Computed values

crystal & space group & method & formation energy [eV atom⁻¹] \\
\hline
C16H15BrN2O2 & P21 & r2SCAN+rVV10 & -0.07 \\